DFT results

Task: estimate the r2SCAN's bands fitted to HSE06's (with spin-orbit coupling) result for alpha-bismuth tantalate.
Answer: band gap of the bands used, in HSE06 with spin-orbit coupling 4.16 eV